Simulation summary

RPBE on r2SCAN geometries gives Ge on Nb's site in amorphous NbN (mean over sites) (remark: not checked against measurements; a learned potential made the glass; some hops differ from the host atom's; some hops don't start from their lowest state; sites were chosen for an easy hop of the host's atom) a binding energy to a neighbouring Nb vacancy (positive if they attract) of -0.24 eV. r²SCAN gives Zr on Nb's site in amorphous NbN (mean over sites) (remark: not checked against measurements; a learned potential made the glass; sites were chosen for an easy hop of the host's atom) a binding energy to a neighbouring Nb vacancy (positive if they attract) of 0.14 eV, a barrier to hop into a neighbouring Nb vacancy of 1.07 eV and an activation energy of the vacancy hop relative to Nb's own (barrier difference less binding) of -0.49 eV.